- θ-TaN(0001) with a full layer of NH in the next N sites and adsorbed NH2, coverage 1.12 per nm², intact: vdW-DF2 (remark: an idealized termination; at best metastable, as a reacted form is lower in r2SCAN+rVV10; a bond of the surface opens) shortest N–N adsorbate–surface bond 1.46 angstrom